DFT results

Crystal & Space group & Functional & Result \\
\hline
ZnZr5Sb9 & P4/n, #85 & r²SCAN & number of electrons in occupied 5p states per Sb atom 3.5; occupied Sb 5p band center relative to the Fermi level -3.09 eV \\
C17H11NdO11 & P-1, #2 & r2SCAN+rVV10 & number of electrons in occupied 5d states per Nd atom 1.1; Nd 5d-band center vs. VBM (occupied states) -4.15 eV; number of electrons in occupied 1s states per H atom 0.6; H 1s-band center vs. VBM (occupied states) -6.03 eV; number of electrons in occupied 2p states per C atom 2.5; C 2p-band center vs. VBM (occupied states) -5.13 eV \\
Tm6CoBi2 & P-62m & r2SCAN+rVV10 & number of electrons in occupied 6p states per Bi atom 3.8; occupied Bi 6p band center relative to the Fermi level -3.13 eV \\
SnAu4Sb3 & Pm-3m, #221 & r²SCAN & number of electrons in occupied 5s states per Sb atom 1.8; occupied Sb 5s band center relative to the Fermi level -9.26 eV; number of electrons in occupied 5p states per Sb atom 3.4; occupied Sb 5p band center relative to the Fermi level -3.44 eV \\
AgBa2As & Fm-3m, #225 & r2SCAN+rVV10 & number of electrons in occupied 5p states per Ba atom 6.0; Ba 5p-band center vs. VBM (occupied states) -13.89 eV; number of electrons in occupied 4d states per Ag atom 9.9; Ag 4d-band center vs. VBM (occupied states) -4.68 eV; number of electrons in occupied 4s states per As atom 1.8; As 4s-band center vs. VBM (occupied states) -9.55 eV \\
Cs2RbInBi2 & Ibam & r2SCAN+rVV10 & number of electrons in occupied 5p states per In atom 1.9; number of electrons in occupied 6s states per Bi atom 1.7; Bi 6s-band center vs. VBM (occupied states) -9.84 eV; number of electrons in occupied 6p states per Bi atom 4.1; Bi 6p-band center vs. VBM (occupied states) -1.00 eV \\
Y5TeSe4 & C2/m & r2SCAN+rVV10 & number of electrons in occupied 4d states per Y atom 2.2; number of electrons in occupied 5s states per Te atom 1.6; occupied Te 5s band center relative to the Fermi level -12.97 eV; number of electrons in occupied 5p states per Te atom 4.5; occupied Te 5p band center relative to the Fermi level -4.53 eV; number of electrons in occupied 4p states per Se atom 4.6 \\
TlAgSn2Cl6 & P1 & r2SCAN+rVV10 & number of electrons in occupied 6s states per Tl atom 2.0; Tl 6s-band center vs. VBM (occupied states) -3.64 eV; number of electrons in occupied 6p states per Tl atom 0.8; number of electrons in occupied 4d states per Ag atom 9.9; Ag 4d-band center vs. VBM (occupied states) -1.78 eV; number of electrons in occupied 5s states per Sn atom 1.9 \\
InLaCa2Te4 & P2/m, #10 & r2SCAN+rVV10 & number of electrons in occupied 5d states per La atom 1.8; number of electrons in occupied 4f states per La atom 0.2; occupied La 4f band center relative to the Fermi level -2.42 eV; number of electrons in occupied 5s states per In atom 1.9; occupied In 5s band center relative to the Fermi level -3.34 eV; number of electrons in occupied 5p states per In atom 1.2 \\
ZnHg2Cl6 & C2/c, #15 & r2SCAN+rVV10 & number of electrons in occupied 5d states per Hg atom 9.9; Hg 5d-band center vs. VBM (occupied states) -5.26 eV; number of electrons in occupied 3d states per Zn atom 10; Zn 3d-band center vs. VBM (occupied states) -5.31 eV; number of electrons in occupied 3p states per Cl atom 5.6; Cl 3p-band center vs. VBM (occupied states) -1.74 eV \\
Ga4AuAg3Sr2 & P-4m2, #115 & r²SCAN & number of electrons in occupied 4p states per Ga atom 2.6; occupied Ga 4p band center relative to the Fermi level -2.50 eV \\
AgY2Ca & P4mm, #99 & r²SCAN & number of electrons in occupied 4d states per Y atom 2.1; occupied Y 4d band center relative to the Fermi level -1.09 eV; number of electrons in occupied 4d states per Ag atom 9.8; occupied Ag 4d band center relative to the Fermi level -5.12 eV \\